AgRu₃Sc₄ in R3̄m by r2SCAN -> mean Bader basin volume V_Bader of Sc 10.4 Å3, mean Bader basin volume V_Bader of Ru 23.9 Å3, mean Bader basin volume V_Bader of Ag 22.7 Å3
PtTe5 in Cmmm by r2SCAN+rVV10 -> mean Bader basin volume V_Bader of Pt 22.2 Å3, mean Bader basin volume V_Bader of Te 31.5 Å3
Y5SnSe5 in C2/m by r2SCAN+rVV10 -> mean Bader basin volume V_Bader of Y 15.9 Å3, mean Bader basin volume V_Bader of Sn 39.0 Å3, mean Bader basin volume V_Bader of Se 35.6 Å3
Ag(O2)2F in C2/m by r2SCAN+rVV10 -> mean Bader basin volume V_Bader of Ag 20.4 Å3, mean Bader basin volume V_Bader of O 12.5 Å3, mean Bader basin volume V_Bader of F 12.7 Å3
Br₂Cu₃F₆Ge in C2/m by r2SCAN+U -> mean Bader basin volume V_Bader of Cu 13.0 Å3, mean Bader basin volume V_Bader of Ge 5.5 Å3, mean Bader basin volume V_Bader of Br 28.1 Å3, mean Bader basin volume V_Bader of F 13.5 Å3
Ba2Rh4InSb3 in P-4m2 by r2SCAN -> mean Bader basin volume V_Bader of Ba 24.8 Å3, mean Bader basin volume V_Bader of Rh 22.3 Å3, mean Bader basin volume V_Bader of In 19.9 Å3, mean Bader basin volume V_Bader of Sb 24.2 Å3
Y5AuSb2 in Pnma by r2SCAN+rVV10 -> mean Bader basin volume V_Bader of Y 19.1 Å3, mean Bader basin volume V_Bader of Au 40.2 Å3, mean Bader basin volume V_Bader of Sb 41.8 Å3
BaNbO₄Sr in I4mm by r2SCAN -> mean Bader basin volume V_Bader of Ba 22.8 Å3, mean Bader basin volume V_Bader of Sr 17.6 Å3, mean Bader basin volume V_Bader of Nb 9.9 Å3, mean Bader basin volume V_Bader of O 14.3 Å3